{"compound": "Pb2Th5O12", "space_group": "C2/m", "method": "DFT (PBEsol)", "calculated bandgap [eV]": 2.5}
{"compound": "V2Br5Cl", "space_group": "Cm", "method": "r2SCAN+U+rVV10", "remark": "the magnetic order is undecided", "net magnetization [μB per atom]": 0.5}
{"compound": "Cs4CuAuSb2", "space_group": "C2/m", "method": "hybrid DFT (HSE06)", "calculated bandgap [eV]": 1.7}
{"compound": "BaPa2O6", "space_group": "P6_3/mmc", "method": "r2SCANh", "net magnetization [μB per atom]": 0.0}
{"compound": "Li2GeO3", "space_group": "C2/m", "method": "DFT (r2SCAN)", "net magnetization [μB per atom]": 0.0}
{"compound": "K2CuP", "space_group": "Cmcm", "method": "DD-r2SCANH with spin-orbit coupling", "calculated bandgap [eV]": 2.3}
{"compound": "Na5NbO5", "space_group": "C2/c", "method": "DFT (r2SCAN)", "net magnetization [μB per atom]": 0.0}
{"compound": "Co3Be2Si", "space_group": "P-3m1", "method": "DFT (r2SCAN)", "theoretical density [g/cm^3]": 6.80, "energy above the convex hull of competing phases [meV per atom]": 11, "cohesive energy (E_coh) [eV atom⁻¹]": 4.83, "total density of states (TDOS) at EF [per eV per atom]": 0.24}
{"compound": "Sr4PbFe3O12", "space_group": "Im-3", "method": "DFT (PBE)", "V/N [Å3/atom]": 13}
{"compound": "EuTiSbO6", "space_group": "P312", "method": "DFT (r2SCAN)", "theoretical density [g/cm^3]": 5.97, "cohesive energy (E_coh) [eV atom⁻¹]": 5.58}
{"compound": "VMn2Si6", "space_group": "C222", "method": "DFT (r2SCAN)", "calculated bandgap [eV]": 0.0}
{"compound": "URhPtGaSi", "space_group": "P4/nmm", "method": "DFT (r2SCAN)", "formation energy [eV atom⁻¹]": -0.9}
{"compound": "geikielite (MgTiO3)", "space_group": "R-3", "method": "evGW0 from r2SCAN", "evGW0 direct band gap [eV]": 6.44, "measured": "band gap = 3.7 eV (298 K)"}
{"compound": "CaAlH5", "space_group": "C2/c", "method": "DFT (r2SCAN)", "net magnetization [μB per atom]": 0.0}
{"compound": "NaV2O4", "space_group": "C2/m", "method": "r2SCAN+U", "remark": "the magnetic order is undecided", "net magnetization [μB per atom]": 0.4}
{"compound": "CoMnPN3", "space_group": "P2_1", "method": "r2SCAN+rVV10", "remark": "the magnetic order is undecided", "net magnetization [μB per atom]": 0.3}